{"formula": "tetragonal ordered Ni3Ge0.5Si0.5(112) slab", "sg": "P4/mmm", "xc": "r²SCAN", "remark": "on (112), C nearest to Ni, O to Si, at a higher saddle than the lowest, with the bond at 1.22 Å", "energy of the CO2 dissociation transition state with the r2SCAN functional [eV]": 0.67}